Simulation summary

At the r2SCAN meta-GGA level, an O atom (bonded to 2 Ga and 1 Zn; to 1 In, 2 Ga and 1 Zn without the defect; 2.52 Å from the defect) at an O vacancy (charge 0; the missing O was bonded to 3 Ga; nearest metals Ga at 1.7 Å, Ga at 1.9 Å, Ga at 2.4 Å, Ga at 2.8 Å and Zn at 3.3 Å) in a-InGaZnO4 cooled at a rate of 3 × 10¹² K/s (remark: such values missed their lab check; a learned potential made the glass) shows a ¹⁷O C_Q of 4.26 MHz and an electric field gradient asymmetry parameter of 0.58.